First-principles data

We ran LAK on r2SCAN geometries on an O atom (bonded to 2 In and 1 Ga; 3.45 Å from the defect) at an O vacancy holding two H (charge 0; as two H on metals; the missing O was bonded to 2 In and 1 Zn; nearest metals In at 2.0 Å, In at 2.4 Å, Zn at 3.2 Å, Ga at 3.3 Å and Ga at 3.6 Å) in amorphous InGaZnO<sub>4</sub> (a-InGaZnO<sub>4</sub>) (remark: such values missed their lab check; a learned potential made the glass) and found that its ¹⁷O NMR quadrupolar coupling parameter C_Q is 6.00 MHz.